{"compound": "Sc2Zr3Si4", "space_group": "P21/c", "method": "r²SCAN", "plasma energy ħω_p [eV]": 2.30, "rms Fermi velocity ⟨v_F²⟩^(1/2) [×10⁵ m/s]": 2.57, "product of electrical resistivity ρ and carrier mean free path λ [×10⁻¹⁶ Ω m²]": 25.3, "minimum plasma frequency [eV]": 2.20, "maximum Drude plasma frequency [eV]": 2.40, "ρ0λ along the best axis [×10⁻¹⁶ Ω m²]": 23.5}
{"compound": "B2 AuCd", "space_group": "Pm-3m", "method": "r²SCAN", "plasma energy ħω_p [eV]": 9.14, "rms Fermi velocity ⟨v_F²⟩^(1/2) [×10⁵ m/s]": 15.6, "product of electrical resistivity ρ and carrier mean free path λ [×10⁻¹⁶ Ω m²]": 9.25}
{"compound": "NiCu5Zn4", "space_group": "P4/mmm", "method": "r²SCAN", "plasma energy ħω_p [eV]": 7.64, "rms Fermi velocity ⟨v_F²⟩^(1/2) [×10⁵ m/s]": 9.26, "product of electrical resistivity ρ and carrier mean free path λ [×10⁻¹⁶ Ω m²]": 8.38, "minimum plasma frequency [eV]": 7.48, "maximum Drude plasma frequency [eV]": 7.72, "ρ0λ along the best axis [×10⁻¹⁶ Ω m²]": 7.93}
{"compound": "Sr2Pt4Bi3Sb", "space_group": "P-4m2", "method": "r2SCAN+rVV10", "plasma energy ħω_p [eV]": 3.72, "rms Fermi velocity ⟨v_F²⟩^(1/2) [×10⁵ m/s]": 5.01, "product of electrical resistivity ρ and carrier mean free path λ [×10⁻¹⁶ Ω m²]": 21.0, "minimum plasma frequency [eV]": 2.04, "maximum Drude plasma frequency [eV]": 4.33, "ρ0λ along the best axis [×10⁻¹⁶ Ω m²]": 15.8}
{"compound": "Ra2AmB6O12", "space_group": "R-3", "method": "r²SCAN", "plasma energy ħω_p [eV]": 0.36, "rms Fermi velocity ⟨v_F²⟩^(1/2) [×10⁵ m/s]": 1.45, "minimum plasma frequency [eV]": 0.33, "maximum Drude plasma frequency [eV]": 0.40, "ρ0λ along the best axis [×10⁻¹⁶ Ω m²]": 993, "spin polarisation of the current [%]": 91}
{"compound": "Y4NiSe3", "space_group": "Cmmm", "method": "r²SCAN", "plasma energy ħω_p [eV]": 2.03, "rms Fermi velocity ⟨v_F²⟩^(1/2) [×10⁵ m/s]": 2.74, "product of electrical resistivity ρ and carrier mean free path λ [×10⁻¹⁶ Ω m²]": 35.5, "minimum plasma frequency [eV]": 1.68, "maximum Drude plasma frequency [eV]": 2.29, "ρ0λ along the best axis [×10⁻¹⁶ Ω m²]": 28.5}
{"compound": "YCo2Si4", "space_group": "Pnma", "method": "r²SCAN", "plasma energy ħω_p [eV]": 3.21, "rms Fermi velocity ⟨v_F²⟩^(1/2) [×10⁵ m/s]": 4.80, "product of electrical resistivity ρ and carrier mean free path λ [×10⁻¹⁶ Ω m²]": 23.7, "minimum plasma frequency [eV]": 1.59, "maximum Drude plasma frequency [eV]": 4.90, "ρ0λ along the best axis [×10⁻¹⁶ Ω m²]": 10.6}
{"compound": "La2PtGa5", "space_group": "Cmcm", "method": "r²SCAN", "plasma energy ħω_p [eV]": 3.13, "rms Fermi velocity ⟨v_F²⟩^(1/2) [×10⁵ m/s]": 5.24, "product of electrical resistivity ρ and carrier mean free path λ [×10⁻¹⁶ Ω m²]": 27.6, "minimum plasma frequency [eV]": 2.72, "maximum Drude plasma frequency [eV]": 3.33, "ρ0λ along the best axis [×10⁻¹⁶ Ω m²]": 23.5}
{"compound": "Pt5ZnBi", "space_group": "P4/mmm", "method": "r²SCAN", "plasma energy ħω_p [eV]": 4.24, "rms Fermi velocity ⟨v_F²⟩^(1/2) [×10⁵ m/s]": 4.94, "product of electrical resistivity ρ and carrier mean free path λ [×10⁻¹⁶ Ω m²]": 16.0, "minimum plasma frequency [eV]": 4.20, "maximum Drude plasma frequency [eV]": 4.26, "ρ0λ along the best axis [×10⁻¹⁶ Ω m²]": 14.7}
{"compound": "ZrCoGe2", "space_group": "P4/nmm", "method": "r²SCAN", "plasma energy ħω_p [eV]": 3.92, "rms Fermi velocity ⟨v_F²⟩^(1/2) [×10⁵ m/s]": 4.70, "product of electrical resistivity ρ and carrier mean free path λ [×10⁻¹⁶ Ω m²]": 16.1, "minimum plasma frequency [eV]": 3.04, "maximum Drude plasma frequency [eV]": 4.30, "ρ0λ along the best axis [×10⁻¹⁶ Ω m²]": 13.7}
{"compound": "CaNiSn", "space_group": "C2/m", "method": "r²SCAN", "plasma energy ħω_p [eV]": 3.59, "rms Fermi velocity ⟨v_F²⟩^(1/2) [×10⁵ m/s]": 4.37, "product of electrical resistivity ρ and carrier mean free path λ [×10⁻¹⁶ Ω m²]": 18.6, "minimum plasma frequency [eV]": 2.74, "maximum Drude plasma frequency [eV]": 4.02, "ρ0λ along the best axis [×10⁻¹⁶ Ω m²]": 14.4}
{"compound": "Pt2AuAl4", "space_group": "C2/m", "method": "r²SCAN", "plasma energy ħω_p [eV]": 6.40, "rms Fermi velocity ⟨v_F²⟩^(1/2) [×10⁵ m/s]": 9.38, "product of electrical resistivity ρ and carrier mean free path λ [×10⁻¹⁶ Ω m²]": 11.9, "minimum plasma frequency [eV]": 3.77, "maximum Drude plasma frequency [eV]": 8.10, "ρ0λ along the best axis [×10⁻¹⁶ Ω m²]": 8.06}
{"compound": "Er10Ru10C19", "space_group": "Cm", "method": "r²SCAN", "plasma energy ħω_p [eV]": 1.85, "rms Fermi velocity ⟨v_F²⟩^(1/2) [×10⁵ m/s]": 2.08, "product of electrical resistivity ρ and carrier mean free path λ [×10⁻¹⁶ Ω m²]": 36.8, "minimum plasma frequency [eV]": 0.54, "maximum Drude plasma frequency [eV]": 2.89, "ρ0λ along the best axis [×10⁻¹⁶ Ω m²]": 17.3}
{"compound": "RhTe", "space_group": "P21/c", "method": "r²SCAN", "plasma energy ħω_p [eV]": 2.72, "rms Fermi velocity ⟨v_F²⟩^(1/2) [×10⁵ m/s]": 3.54, "product of electrical resistivity ρ and carrier mean free path λ [×10⁻¹⁶ Ω m²]": 25.0, "minimum plasma frequency [eV]": 2.37, "maximum Drude plasma frequency [eV]": 3.18, "ρ0λ along the best axis [×10⁻¹⁶ Ω m²]": 20.0}
{"compound": "Sr2Zn3SnGe4", "space_group": "P-4m2", "method": "r²SCAN", "plasma energy ħω_p [eV]": 5.55, "rms Fermi velocity ⟨v_F²⟩^(1/2) [×10⁵ m/s]": 12.1, "product of electrical resistivity ρ and carrier mean free path λ [×10⁻¹⁶ Ω m²]": 20.4, "minimum plasma frequency [eV]": 0.70, "maximum Drude plasma frequency [eV]": 6.78, "ρ0λ along the best axis [×10⁻¹⁶ Ω m²]": 13.7}
{"compound": "MgRh5", "space_group": "Cm", "method": "r²SCAN", "plasma energy ħω_p [eV]": 4.10, "rms Fermi velocity ⟨v_F²⟩^(1/2) [×10⁵ m/s]": 2.77, "product of electrical resistivity ρ and carrier mean free path λ [×10⁻¹⁶ Ω m²]": 9.24, "minimum plasma frequency [eV]": 2.78, "maximum Drude plasma frequency [eV]": 5.61, "ρ0λ along the best axis [×10⁻¹⁶ Ω m²]": 5.51}
{"compound": "Y2Cu2SnGe", "space_group": "P3m1", "method": "r²SCAN", "plasma energy ħω_p [eV]": 1.89, "rms Fermi velocity ⟨v_F²⟩^(1/2) [×10⁵ m/s]": 4.78, "product of electrical resistivity ρ and carrier mean free path λ [×10⁻¹⁶ Ω m²]": 74.4, "minimum plasma frequency [eV]": 1.18, "maximum Drude plasma frequency [eV]": 2.16, "ρ0λ along the best axis [×10⁻¹⁶ Ω m²]": 59.3}
{"compound": "Nb2P", "space_group": "Pnma", "method": "r²SCAN", "plasma energy ħω_p [eV]": 4.27, "rms Fermi velocity ⟨v_F²⟩^(1/2) [×10⁵ m/s]": 4.66, "product of electrical resistivity ρ and carrier mean free path λ [×10⁻¹⁶ Ω m²]": 13.5, "minimum plasma frequency [eV]": 3.83, "maximum Drude plasma frequency [eV]": 4.98, "ρ0λ along the best axis [×10⁻¹⁶ Ω m²]": 10.5}
{"compound": "Sc4Pt2Zn3", "space_group": "P-3m1", "method": "r²SCAN", "plasma energy ħω_p [eV]": 2.72, "rms Fermi velocity ⟨v_F²⟩^(1/2) [×10⁵ m/s]": 2.88, "product of electrical resistivity ρ and carrier mean free path λ [×10⁻¹⁶ Ω m²]": 20.4, "minimum plasma frequency [eV]": 2.36, "maximum Drude plasma frequency [eV]": 2.89, "ρ0λ along the best axis [×10⁻¹⁶ Ω m²]": 19.1}
{"compound": "NbTeSe4", "space_group": "C2/c", "method": "r2SCAN+rVV10", "plasma energy ħω_p [eV]": 1.86, "rms Fermi velocity ⟨v_F²⟩^(1/2) [×10⁵ m/s]": 2.95, "product of electrical resistivity ρ and carrier mean free path λ [×10⁻¹⁶ Ω m²]": 49.6, "minimum plasma frequency [eV]": 1.18, "maximum Drude plasma frequency [eV]": 2.72, "ρ0λ along the best axis [×10⁻¹⁶ Ω m²]": 26.8}
{"compound": "Mg2Au4ZnIn", "space_group": "R-3m", "method": "r²SCAN", "plasma energy ħω_p [eV]": 8.11, "rms Fermi velocity ⟨v_F²⟩^(1/2) [×10⁵ m/s]": 13.3, "product of electrical resistivity ρ and carrier mean free path λ [×10⁻¹⁶ Ω m²]": 10.1, "minimum plasma frequency [eV]": 7.94, "maximum Drude plasma frequency [eV]": 8.19, "ρ0λ along the best axis [×10⁻¹⁶ Ω m²]": 9.86}
{"compound": "AcCr4Se8", "space_group": "R-3m", "method": "r2SCAN+rVV10", "plasma energy ħω_p [eV]": 1.13, "rms Fermi velocity ⟨v_F²⟩^(1/2) [×10⁵ m/s]": 2.00, "product of electrical resistivity ρ and carrier mean free path λ [×10⁻¹⁶ Ω m²]": 82.2, "minimum plasma frequency [eV]": 0.37, "maximum Drude plasma frequency [eV]": 1.36, "ρ0λ along the best axis [×10⁻¹⁶ Ω m²]": 56.9}
{"compound": "Y2ScIn", "space_group": "P21/m", "method": "r²SCAN", "plasma energy ħω_p [eV]": 1.37, "rms Fermi velocity ⟨v_F²⟩^(1/2) [×10⁵ m/s]": 1.79, "product of electrical resistivity ρ and carrier mean free path λ [×10⁻¹⁶ Ω m²]": 50.9, "minimum plasma frequency [eV]": 1.08, "maximum Drude plasma frequency [eV]": 1.49, "ρ0λ along the best axis [×10⁻¹⁶ Ω m²]": 42.2}
{"compound": "Pd4Cu4Au", "space_group": "I4/mmm", "method": "r²SCAN", "plasma energy ħω_p [eV]": 6.41, "rms Fermi velocity ⟨v_F²⟩^(1/2) [×10⁵ m/s]": 6.86, "product of electrical resistivity ρ and carrier mean free path λ [×10⁻¹⁶ Ω m²]": 9.01, "minimum plasma frequency [eV]": 6.21, "maximum Drude plasma frequency [eV]": 6.79, "ρ0λ along the best axis [×10⁻¹⁶ Ω m²]": 8.03}